First-principles data

r2SCAN on HSE06 geometries gives Be on C's site in 4H-SiC (P63mc) (4H polytype, charge +1, spin 3/2, on the quasi-cubic site of C, about C3v symmetry, nucleus: Si with 4 C at 1.87 to 1.89 Å, 4.79 Å from the atom with the most spin, mean of 6 alike) (remark: this charge is never the stable one) a local spin population from Voronoi analysis of 0.013 electrons.

HSE06 gives a tin–zirconium defect pair (Sn(Hf)–Zr(Hf)) in baddeleyite-type HfO2 (charge -1, spin 1/2, about C1 symmetry, nucleus: Sn with 6 O at 2.07 to 2.36 Å, part of the defect and with the most spin) (remark: this charge is never the stable one) a local spin population from Voronoi analysis of 0.410 electrons, a PAW-sphere s spin population of the atom of 0.530 electrons, an integrated p spin density inside the atomic PAW sphere of 0.042 electrons, a d-projected spin magnetization within the atom's PAW sphere of -0.003 electrons and a f-electron spin density integrated over the atomic PAW sphere of 0.002 electrons.